Relaxed structures from a DFT study of Ir(acac)3 adsorbed on Ir(211) precovered with 5.5 CO per nm²

They can include metastable forms and reference structures, such as a clean host or a free molecule. Learned potentials proposed many of the starting structures, and made any amorphous part.

A slab (C25H21Ir121O16), relaxed in rev-vdW-DF2 with the first 60 atoms held:
183
Lattice="13.643 0 0 -2.7286 13.3674 0 0 0 30" pbc="T T F"
Ir 6.822 0 6
Ir -0.273 1.337 6
Ir 6.276 2.674 6
Ir -0.819 4.01 6
Ir 5.73 5.347 6
Ir -1.364 6.684 6
Ir 5.184 8.02 6
Ir -1.91 9.357 6
Ir 4.639 10.694 6
Ir -2.456 12.031 6
Ir 2.183 0.446 6.788
Ir 8.732 1.782 6.788
Ir 1.637 3.119 6.788
Ir 8.186 4.456 6.788
Ir 1.091 5.792 6.788
Ir 7.64 7.129 6.788
Ir 0.546 8.466 6.788
Ir 7.094 9.803 6.788
Ir 0 11.139 6.788
Ir 6.549 12.476 6.788
Ir 11.187 0.891 7.575
Ir 4.093 2.228 7.575
Ir 10.642 3.565 7.575
Ir 3.547 4.901 7.575
Ir 10.096 6.238 7.575
Ir 3.002 7.575 7.575
Ir 9.55 8.912 7.575
Ir 2.456 10.248 7.575
Ir 9.004 11.585 7.575
Ir 1.91 12.922 7.575
Ir 0 0 8.363
Ir 6.549 1.337 8.363
Ir -0.546 2.674 8.363
Ir 6.003 4.01 8.363
Ir -1.091 5.347 8.363
Ir 5.457 6.684 8.363
Ir -1.637 8.02 8.363
Ir 4.912 9.357 8.363
Ir -2.183 10.694 8.363
Ir 4.366 12.031 8.363
Ir 9.004 0.446 9.151
Ir 1.91 1.782 9.151
Ir 8.459 3.119 9.151
Ir 1.364 4.456 9.151
Ir 7.913 5.792 9.151
Ir 0.819 7.129 9.151
Ir 7.367 8.466 9.151
Ir 0.273 9.803 9.151
Ir 6.822 11.139 9.151
Ir -0.273 12.476 9.151
Ir 4.366 0.891 9.938
Ir 10.914 2.228 9.938
Ir 3.82 3.565 9.938
Ir 10.369 4.901 9.938
Ir 3.274 6.238 9.938
Ir 9.823 7.575 9.938
Ir 2.729 8.912 9.938
Ir 9.277 10.248 9.938
Ir 2.183 11.585 9.938
Ir 8.732 12.922 9.938
Ir 6.802 0.001 10.722
Ir 13.348 1.336 10.71
Ir 6.269 2.669 10.714
Ir 12.807 4.008 10.708
Ir 5.704 5.334 10.709
Ir 12.253 6.68 10.703
Ir 5.153 8.024 10.722
Ir 11.721 9.358 10.696
Ir 4.618 10.691 10.72
Ir 11.163 12.03 10.706
Ir 2.154 0.453 11.473
Ir 8.701 1.778 11.522
Ir 1.616 3.098 11.481
Ir 8.166 4.442 11.484
Ir 1.069 5.788 11.46
Ir 7.603 7.122 11.467
Ir 0.499 8.457 11.471
Ir 7.071 9.807 11.468
Ir -0.021 11.143 11.456
Ir 6.524 12.485 11.491
Ir 11.174 0.904 12.299
Ir 4.082 2.22 12.263
Ir 10.628 3.556 12.3
Ir 3.555 4.912 12.276
Ir 10.101 6.225 12.254
Ir 3.016 7.584 12.345
Ir 9.562 8.931 12.25
Ir 2.478 10.247 12.301
Ir 8.998 11.595 12.296
Ir 1.923 12.903 12.289
Ir 6.52 1.322 13.079
Ir 13.082 2.696 13.067
Ir 5.979 4.02 13.079
Ir -1.08 5.352 13.1
Ir 5.452 6.651 13.088
Ir -2.17 10.701 13.104
Ir 4.363 12.023 13.091
Ir 10.899 13.348 13.065
Ir -1.592 8.029 13.254
Ir 4.889 9.356 13.287
Ir 1.349 4.449 13.757
Ir 7.877 5.801 13.778
Ir 0.832 7.109 13.777
Ir 7.35 8.438 13.844
Ir 0.254 9.829 13.765
Ir 6.809 11.166 13.789
Ir -0.308 12.482 13.763
Ir 8.952 0.426 13.983
Ir 1.779 1.75 13.993
Ir 8.363 3.141 13.992
Ir 3.777 3.515 14.549
Ir 9.74 7.561 14.49
Ir 4.298 0.899 14.557
Ir 10.975 2.257 14.599
Ir 10.344 4.931 14.594
Ir 3.182 6.183 14.608
Ir 2.602 8.898 14.579
Ir 9.242 10.229 14.595
Ir 2.06 11.578 14.628
Ir 8.767 12.921 14.595
C 5.877 8.984 15.076
C 11.573 8.016 15.24
C 1.242 1.574 15.74
C 7.785 3.273 15.74
C 8.785 0.458 15.822
C 4.384 2.273 16.041
H 4.937 11.446 16.137
O 5.678 8.99 16.245
H 0.916 4.138 16.267
O -1.573 8.195 16.296
H -1.275 11.534 16.266
C 11.367 2.484 16.399
C 10.375 5.31 16.413
C 9.295 9.914 16.424
C 9.137 12.888 16.415
H -0.392 5.346 16.544
H 5.853 6.081 16.514
O 2.92 9.547 16.52
C 2.872 10.95 16.51
O 7.46 3.38 16.846
H 3.209 4.715 16.838
C 2.998 5.793 16.824
C 1.596 11.567 16.777
O 0.928 1.471 16.852
C 0.576 4.972 16.899
C 4.154 11.621 16.886
O 8.754 0.541 16.978
C 1.578 6.079 16.967
H 3.973 12.698 16.977
H 1.618 12.628 17.059
O 4.563 2.318 17.219
O 1.094 7.222 17.237
C -0.903 11.539 17.309
C 0.435 10.885 17.357
O 11.664 2.629 17.512
C 5.432 5.976 17.529
C 4.038 6.518 17.546
O 9.405 12.872 17.544
O 10.405 5.54 17.55
O 9.331 9.717 17.567
H -0.829 12.595 17.61
H 5.433 4.9 17.762
H 0.439 4.583 17.925
H -1.619 11.006 17.946
H 4.505 11.227 17.85
O 0.503 9.79 17.991
H 6.062 6.528 18.234
O 3.842 7.559 18.245
Ir 2.152 8.645 18.175
O 3.088 10.065 19.242
O 1.389 7.715 19.78
C 3.023 10.131 20.528
H 3.477 12.22 20.651
H 4.871 11.153 20.862
C 1.564 8.137 20.983
C 3.805 11.276 21.109
C 2.316 9.258 21.366
H -0.196 7.223 21.78
H 1.282 6.274 21.993
C 0.875 7.296 22.02
H 3.694 11.34 22.197
H 2.361 9.47 22.432
H 0.997 7.706 23.029

A slab (C25H21Ir121O16), relaxed in rev-vdW-DF2 with the first 60 atoms held:
183
Lattice="13.643 0 0 -2.7286 13.3674 0 0 0 30" pbc="T T F"
Ir 6.822 0 6
Ir -0.273 1.337 6
Ir 6.276 2.674 6
Ir -0.819 4.01 6
Ir 5.73 5.347 6
Ir -1.364 6.684 6
Ir 5.184 8.02 6
Ir -1.91 9.357 6
Ir 4.639 10.694 6
Ir -2.456 12.031 6
Ir 2.183 0.446 6.788
Ir 8.732 1.782 6.788
Ir 1.637 3.119 6.788
Ir 8.186 4.456 6.788
Ir 1.091 5.792 6.788
Ir 7.64 7.129 6.788
Ir 0.546 8.466 6.788
Ir 7.094 9.803 6.788
Ir 0 11.139 6.788
Ir 6.549 12.476 6.788
Ir 11.187 0.891 7.575
Ir 4.093 2.228 7.575
Ir 10.642 3.565 7.575
Ir 3.547 4.901 7.575
Ir 10.096 6.238 7.575
Ir 3.002 7.575 7.575
Ir 9.55 8.912 7.575
Ir 2.456 10.248 7.575
Ir 9.004 11.585 7.575
Ir 1.91 12.922 7.575
Ir 0 0 8.363
Ir 6.549 1.337 8.363
Ir -0.546 2.674 8.363
Ir 6.003 4.01 8.363
Ir -1.091 5.347 8.363
Ir 5.457 6.684 8.363
Ir -1.637 8.02 8.363
Ir 4.912 9.357 8.363
Ir -2.183 10.694 8.363
Ir 4.366 12.031 8.363
Ir 9.004 0.446 9.151
Ir 1.91 1.782 9.151
Ir 8.459 3.119 9.151
Ir 1.364 4.456 9.151
Ir 7.913 5.792 9.151
Ir 0.819 7.129 9.151
Ir 7.367 8.466 9.151
Ir 0.273 9.803 9.151
Ir 6.822 11.139 9.151
Ir -0.273 12.476 9.151
Ir 4.366 0.891 9.938
Ir 10.914 2.228 9.938
Ir 3.82 3.565 9.938
Ir 10.369 4.901 9.938
Ir 3.274 6.238 9.938
Ir 9.823 7.575 9.938
Ir 2.729 8.912 9.938
Ir 9.277 10.248 9.938
Ir 2.183 11.585 9.938
Ir 8.732 12.922 9.938
Ir 6.797 0.004 10.705
Ir 13.343 1.335 10.716
Ir 6.266 2.678 10.709
Ir 12.808 4.011 10.713
Ir 5.711 5.342 10.714
Ir 12.255 6.682 10.713
Ir 5.159 8.008 10.705
Ir 11.719 9.348 10.72
Ir 4.629 10.692 10.691
Ir 11.162 12.026 10.713
Ir 2.155 0.448 11.479
Ir 8.704 1.796 11.483
Ir 1.615 3.095 11.479
Ir 8.168 4.451 11.499
Ir 1.067 5.788 11.461
Ir 7.619 7.134 11.505
Ir 0.523 8.464 11.459
Ir 7.069 9.783 11.478
Ir -0.028 11.134 11.469
Ir 6.531 12.478 11.462
Ir 11.183 0.898 12.291
Ir 4.079 2.223 12.261
Ir 10.636 3.565 12.302
Ir 3.559 4.909 12.275
Ir 10.109 6.251 12.31
Ir 3.007 7.575 12.328
Ir 9.548 8.911 12.304
Ir 2.458 10.249 12.279
Ir 9.008 11.578 12.289
Ir 1.921 12.895 12.28
Ir 6.533 1.314 13.088
Ir 13.082 2.695 13.077
Ir 5.983 4.02 13.092
Ir -1.076 5.361 13.104
Ir 5.442 6.671 13.096
Ir 4.889 9.366 13.063
Ir -2.187 10.726 13.085
Ir 4.362 12.029 13.075
Ir 10.888 13.355 13.08
Ir 12 8.011 13.284
Ir 8.955 0.428 13.758
Ir 1.353 4.447 13.761
Ir 7.868 5.784 13.786
Ir 0.85 7.102 13.785
Ir 6.765 11.149 13.751
Ir -0.286 12.479 13.779
Ir 0.259 9.82 13.855
Ir 1.781 1.749 13.999
Ir 8.368 3.097 14.001
Ir 7.254 8.464 13.992
Ir 4.302 0.902 14.547
Ir 10.932 2.22 14.589
Ir 3.781 3.516 14.553
Ir 10.352 4.904 14.596
Ir 3.206 6.188 14.605
Ir 9.705 7.546 14.622
Ir 2.721 8.91 14.557
Ir 9.302 10.27 14.586
Ir 2.169 11.598 14.609
Ir 8.585 12.893 14.63
C -0.917 8.743 15.078
C 1.24 1.589 15.748
C 6.717 8.611 15.748
C 7.876 2.942 15.769
H 5.373 11.218 15.898
C 4.365 2.263 16.04
O -1.151 8.613 16.232
H 0.8 4.355 16.319
C 9.851 10.479 16.347
C 11.382 2.201 16.391
C 10.557 4.943 16.44
H 5.902 5.652 16.433
O 3.3 9.616 16.425
C 3.281 11.025 16.375
H 4.594 12.729 16.445
C 8.121 12.759 16.418
C 9.557 7.61 16.474
H -0.364 5.702 16.597
C 4.632 11.641 16.597
H -0.832 11.831 16.598
H 3.139 4.687 16.836
C 3.048 5.782 16.817
C 2.078 11.707 16.788
O 0.928 1.495 16.861
O 7.603 2.85 16.891
C 0.559 5.225 16.949
O 6.422 8.74 16.86
C 1.674 6.222 17.002
H 2.192 12.773 17.024
O 4.523 2.287 17.223
O 1.324 7.406 17.297
O 10.248 10.631 17.426
O 11.713 2.203 17.503
C 5.506 5.688 17.464
C 4.191 6.405 17.473
C 0.951 11.112 17.497
O 7.766 12.658 17.517
O 10.709 4.977 17.59
O 9.431 7.646 17.625
H 4.964 11.414 17.621
C -0.327 11.873 17.581
H 5.377 4.642 17.784
H -0.132 12.936 17.789
H 0.385 4.864 17.979
H 6.223 6.204 18.111
O 4.152 7.502 18.11
Ir 2.573 8.742 18.131
O 0.996 10.003 18.108
H -0.992 11.44 18.335
O 3.726 10.078 19.082
O 1.884 7.874 19.799
C 3.828 10.116 20.367
H 5.784 10.974 20.451
H 4.468 12.155 20.492
C 4.781 11.167 20.861
C 2.244 8.259 20.975
C 3.147 9.29 21.272
H 1.811 6.412 21.964
H 0.498 7.596 22.012
H 4.836 11.191 21.955
C 1.59 7.483 22.083
H 3.343 9.469 22.327
H 1.926 7.815 23.071

A slab (C25H21Ir121O16), relaxed in rev-vdW-DF2 with the first 60 atoms held:
183
Lattice="13.643 0 0 -2.7286 13.3674 0 0 0 30" pbc="T T F"
Ir 6.822 0 6
Ir -0.273 1.337 6
Ir 6.276 2.674 6
Ir -0.819 4.01 6
Ir 5.73 5.347 6
Ir -1.364 6.684 6
Ir 5.184 8.02 6
Ir -1.91 9.357 6
Ir 4.639 10.694 6
Ir -2.456 12.031 6
Ir 2.183 0.446 6.788
Ir 8.732 1.782 6.788
Ir 1.637 3.119 6.788
Ir 8.186 4.456 6.788
Ir 1.091 5.792 6.788
Ir 7.64 7.129 6.788
Ir 0.546 8.466 6.788
Ir 7.094 9.803 6.788
Ir 0 11.139 6.788
Ir 6.549 12.476 6.788
Ir 11.187 0.891 7.575
Ir 4.093 2.228 7.575
Ir 10.642 3.565 7.575
Ir 3.547 4.901 7.575
Ir 10.096 6.238 7.575
Ir 3.002 7.575 7.575
Ir 9.55 8.912 7.575
Ir 2.456 10.248 7.575
Ir 9.004 11.585 7.575
Ir 1.91 12.922 7.575
Ir 0 0 8.363
Ir 6.549 1.337 8.363
Ir -0.546 2.674 8.363
Ir 6.003 4.01 8.363
Ir -1.091 5.347 8.363
Ir 5.457 6.684 8.363
Ir -1.637 8.02 8.363
Ir 4.912 9.357 8.363
Ir -2.183 10.694 8.363
Ir 4.366 12.031 8.363
Ir 9.004 0.446 9.151
Ir 1.91 1.782 9.151
Ir 8.459 3.119 9.151
Ir 1.364 4.456 9.151
Ir 7.913 5.792 9.151
Ir 0.819 7.129 9.151
Ir 7.367 8.466 9.151
Ir 0.273 9.803 9.151
Ir 6.822 11.139 9.151
Ir -0.273 12.476 9.151
Ir 4.366 0.891 9.938
Ir 10.914 2.228 9.938
Ir 3.82 3.565 9.938
Ir 10.369 4.901 9.938
Ir 3.274 6.238 9.938
Ir 9.823 7.575 9.938
Ir 2.729 8.912 9.938
Ir 9.277 10.248 9.938
Ir 2.183 11.585 9.938
Ir 8.732 12.922 9.938
Ir 13.347 1.329 10.708
Ir 6.249 2.671 10.703
Ir 12.803 4.005 10.71
Ir 5.704 5.347 10.714
Ir 12.251 6.682 10.719
Ir 5.158 8.024 10.717
Ir 11.705 9.356 10.726
Ir 4.623 10.693 10.72
Ir 11.168 12.021 10.721
Ir 4.066 13.355 10.71
Ir 2.156 0.433 11.47
Ir 8.698 1.768 11.46
Ir 1.611 3.113 11.466
Ir 8.159 4.458 11.46
Ir 1.073 5.796 11.466
Ir 7.621 7.135 11.47
Ir 0.523 8.468 11.48
Ir 7.072 9.809 11.492
Ir -0.019 11.114 11.496
Ir 6.531 12.457 11.484
Ir 11.197 0.885 12.264
Ir 4.097 2.227 12.276
Ir 10.653 3.568 12.263
Ir 3.552 4.924 12.284
Ir 10.109 6.231 12.31
Ir 2.998 7.589 12.304
Ir 9.546 8.919 12.312
Ir 2.443 10.247 12.31
Ir 9 11.587 12.318
Ir 1.908 12.916 12.277
Ir 0.003 0.004 13.113
Ir 6.553 1.338 13.109
Ir -0.534 2.668 13.125
Ir 6.013 4.017 13.089
Ir -1.083 5.339 13.112
Ir 5.463 6.686 13.115
Ir 11.999 8.003 13.086
Ir 4.902 9.341 13.082
Ir 11.449 10.708 13.1
Ir 4.343 12.046 13.085
Ir 8.965 0.472 13.769
Ir 1.892 1.78 13.805
Ir 8.428 3.106 13.766
Ir 1.338 4.439 13.773
Ir 7.873 5.784 13.777
Ir 0.786 7.097 13.776
Ir 7.333 8.439 13.786
Ir -0.301 12.505 13.784
Ir 0.192 9.776 13.994
Ir 6.722 11.124 13.995
Ir 4.287 0.895 14.513
Ir 10.817 2.211 14.488
Ir 3.854 3.546 14.582
Ir 10.302 4.852 14.597
Ir 3.183 6.214 14.612
Ir 9.758 7.549 14.597
Ir 2.74 8.909 14.598
Ir 9.232 10.227 14.608
Ir 2.133 11.62 14.608
Ir 8.678 12.957 14.603
C -0.331 9.409 15.726
C 6.115 11.099 15.738
C 4.871 3.92 16.096
H 6.919 0.793 16.21
H 0.929 4.479 16.157
H -2.011 12.133 16.24
C 11.33 0.003 16.41
H -0.488 3.428 16.448
C 10.462 4.396 16.392
C 9.951 7.407 16.443
C 3.151 9.05 16.406
C 2.209 11.836 16.45
H 0.068 1.209 16.492
C 3.044 6.168 16.463
C 9.219 10.316 16.462
O -0.633 9.143 16.811
O 5.763 11.119 16.84
H 7.44 2.353 16.858
C 0.439 3.806 16.892
O 5.576 4.255 16.95
C 7.262 1.299 17.129
C 0.99 1.367 17.051
C 1.361 2.698 17.288
C -1.725 12.236 17.299
H 8.205 0.849 17.465
O 10.552 4.145 17.524
O 3.459 9.125 17.521
C 1.604 0.206 17.581
O 11.264 0.226 17.551
O 2.942 6.135 17.616
O 10.088 7.339 17.591
O 9.186 10.357 17.621
H -1.031 11.442 17.593
O 2.279 11.914 17.604
O 5.025 1.602 17.786
H 0.212 4.431 17.772
O 2.462 3.075 17.852
H 11 12.127 17.899
C 6.195 1.223 18.179
O 2.616 0.183 18.366
Ir 3.479 1.845 19.066
C 6.512 0.734 19.455
H 7.547 0.437 19.614
O 4.413 3.487 19.718
H 4.59 6.204 19.769
O 1.889 2.033 20.265
C 5.614 0.467 20.493
O 4.357 0.757 20.498
C 3.826 4.348 20.473
C 4.616 5.606 20.694
H 5.667 5.357 20.892
H -0.445 2.964 20.999
C 1.689 3.101 20.961
C 2.555 4.198 21.059
H 4.211 6.208 21.515
C 0.386 3.095 21.71
H 2.213 5.027 21.677
H 2.89 12.11 21.745
C 3.347 13.111 21.726
H 4.436 13.002 21.751
H 0.235 4.017 22.281
H 0.361 2.234 22.395
H 5.732 0.277 22.623
